Crystal, Symmetry, Case, Functional, Remark, Result
clean (0001) surface of ruthenium, -, "N atom (in N2; bonded to N, and to Ru of the surface) of reacted N2O (split into N2 (on Ru) and O (on Ru)), θ = 0.99 nm⁻²", r2SCAN on r2SCAN+rVV10 geometries, other products may be lower, ground-state Bader charge of N -0.56 e; q_Bader(N) with the core hole (hole charge included) -0.81 e; change in adsorbate Bader electron population from the ground state to the core-hole state (overestimates electron transfer) 0.92
first intermediate in the aqueous cleavage of the V-O bond of VO(OH)2-OVO(OH)2 (a cluster model of V2O5) by HF with H3O⁺, -, "3 further explicit waters, etchant at 1 mol/L, its parts already together, a path on which the metal first binds the new group; at this point: with the bond whole and a new group other than water on the metal", ωB97M-V/SMD//B3LYP-D4, -, V-O WBO (bond to leaving group) 0.77; central V atomic charge (IAO) 1.51 e; q_IAO(leaving O) -0.74 e; Wiberg bond order of the new V–F bond 0.68
reaction SiH4* → SiH3* + H* on Ni-terminated δ-Ni2Si(100) (axes b < a < c) precovered with 1.9 (EtCp) per nm², -, in-plane cell area 1.57 nm², rev-vdW-DF2, this method missed its lab check on clean surfaces' barriers; it may split as it lands; the top lies below the separated reactants or products, transition-state energy relative to the adsorbed reactant 0.04 eV
"wz-GaN:Ca,Ti with 25% Ca and 25% Ti as percentages of all cation sites", -, "σ = 0, single SQS configuration, Ga24Ca12Ti12N48", r2SCAN+rVV10, not checked against measurements, piezoelectric coupling coefficient k_t^2 8.7 %
wurtzite GaN with Li on 12.5% of the cation sites and Ta on 12.5% of the cation sites, -, "stress-free, one quasi-random Ga36Li6Ta6N48 cell, single domain", DFT (LDA), "the same calculation in r2SCAN+rVV10 missed its lab check; the gap is narrow, which makes responses unsure; functionals disagree widely", "d33 1.1 pm/V; effective piezoelectric coefficient d33,f of a clamped film along c -0.35 pm/V"
aqueous equilibrium [WO3(OH)]⁻ + C2H2O4 ⇌ [WO2(C2O4)(OH)(H2O)]⁻, -, "ligand, in any protonation state: oxalate", DLPNO-CCSD(T)/CBS//B3LYP-D4 plus ωB97M-V/SMD solvation with no outer waters, "not checked against measurements, and ωB97M-V/SMD's mean absolute error on binding constants is 8.1 log units", log K at 25 °C 9.5
bare TiN(100), -, "reaction iPrOH → OiPr* + H* (by O-H scission, with the H going to the surface's N; iPrOH = isopropanol), 1.16 nm² cell, gas at 10 Pa", transition-state theory on rev-vdW-DF2//r2SCAN+rVV10, this method missed its lab check on sticking probabilities; its electronic state is in doubt, "Arrhenius activation energy referenced to the adsorbed state at 250 °C 0.23 eV; decadic logarithm of the rate coefficient in s⁻¹ for reaction out of the adsorbed state at 250 °C 10.5; log10(k_−1/s⁻¹) for the reverse step at 250 °C 11.3; lg(r_f / s⁻¹) per site, reverse reaction excluded, T = 250 °C 4.4"
Al, Fm-3m, "free-standing 0.66 nm diameter [110] nanowire, 6 atoms per repeat, 300 K, current along the wire", RPBE on rescaled r2SCAN geometries, not checked against measurements, Sharvin conductance 9.66 G₀; specific ballistic conductance G_b/A 2.14 ×10¹⁵ S/m²; ballistic conductance per area normalized to the bulk value 1.48; (σ/τ)/(σ/τ)_bulk at equal constant τ 1.16
amorphous oxide of In and Zn in the atomic ratio 2:1, -, O vacancy (charge +2), DFT-r2SCAN, "not checked against measurements; a learned potential made the glass; without the cell's charged background, about 0.2 eV higher per unit of positive charge; with the core hole its sign may differ; some sites include a lasting rearrangement of the glass", "initial-state O 1s binding energy shift (averaged over O atoms within 4 Å of the defect, relative to the same atoms in the defect-free structure, mean of 8 sites) 0.20 eV; lowest of 8 per-site averages of the initial-state O 1s XPS binding energy shift for oxygen within 4 Å of the defect, with respect to the same atoms in its absence 0.14 eV; initial-state O 1s binding energy shift (averaged over O atoms within 4 Å of the defect, relative to the same atoms in the defect-free structure, maximum of 8 sites) 0.26 eV"
clean Ge(001)-2×1, -, "reaction Sb2(g) → Sb2* (adsorption of a growth species), 2.56 nm² cell", r2SCAN+rVV10, not checked against measurements, energy change on adsorption ΔE -3.69 eV
"amorphous multicomponent oxide with In, Ga and Zn cations in a mole ratio of 2:1:2", -, "In atom (with a share of the trapped electrons; neighbours O at 2.15, 2.15, 2.17 and 2.20 Å; nearest metal Zn at 2.73 Å; 1.88 Å from the defect) at an O vacancy (charge 0; the missing O was bonded to 1 In, 1 Ga and 2 Zn; nearest metals Zn at 1.5 Å, Ga at 1.7 Å, In at 1.9 Å, Zn at 2.6 Å and Zn at 3.6 Å)", DFT-r2SCAN, not checked against measurements; a learned potential made the glass; with the core hole its sign may differ, initial-state In 1s core-level shift (CLS) from the mean In binding energy in the defect-free film 0.28 eV; initial-state In 1s core-level binding energy shift relative to the same atom in the defect-free structure 0.43 eV
(100) face of bare copper, -, "ordered monolayer of the thiol C6H6S (R-SH → RS* + ½ H2, R = phenyl), molecular coverage 4.51 nm⁻², 2 per periodic cell", rev-vdW-DF2, this kind of calculation missed its lab check; without the metal adatoms that real thiolates bind; such tilts were far too large, average angle between the molecular tails and the surface normal 15.5 degrees
H at an interstitial site in the Σ3(111)[1-10] symmetric tilt grain boundary of bcc Mo, -, "boundary area 0.17 nm² per hydrogen atom, laterally clamped tension normal to the boundary at 0 K, bicrystal with 30 sites, least width 4.5 Å, boundary spacing 14 Å, clean bicrystal length as gauge length, tension counted positive", DFT-PBEsol, -, stress along the loading direction at 0% strain -2.8 GPa; stress along the loading direction at 3% strain 8.0 GPa; stress along the loading direction at 6% strain 16.8 GPa; stress along the loading direction at 9% strain 23.5 GPa; stress along the loading direction at 12% strain 28.6 GPa; stress along the loading direction at 15% strain 32.6 GPa
(001)-cut slab of θ-Al2O3 (C2/m) with 6 cationic layers and vacuum on both sides, -, "indexed on a 11.8 × 2.9 × 5.6 Å cell, 2×1 cell, with 1 × (3 O replaced by 2 N) on each face per 34 Å² cell", one-shot HSE06 on r2SCAN+rVV10 orbitals and geometries, not checked against measurements; the k-mesh can miss a band edge, "ionisation potential averaged over the two faces 8.04 eV; depth of the conduction band minimum below the vacuum level, averaged over both faces 3.36 eV; calculated bandgap (counting any surface states) 4.68 eV"
Pca2₁ HfO2 with Si on 3.12% and Ti on 3.12% of the cation sites, -, "σ = 0, single SQS configuration, Hf30SiTiO64", DFT (LDA), not checked against measurements, arithmetic mean of the Voigt and Reuss bulk moduli 211 GPa; shear modulus G (VRH) 107 GPa
interstitial H near the interface of Si3N4 on the polar faces of GaN, -, "in a-Si3N4, 1.8 Å from the Si3N4/GaN(000-1) interface (N face, interface 2), bound to 1 N for q = +1 and 1 Si for q = -1", DFT-HSE06, "one site in one model; one charge is only metastable; the H stays a proton, with its electrons on the stack's own atoms; this method missed its lab check; includes rebonding", "E_T,vert(0→+1) − E_V(GaN) 1.50 eV; E_relax after vertical transition (0 → +1) 2.36 eV; mass-weighted structural difference between the equilibrium geometries in charge states +1 and 0 4.4 amu^½ Å"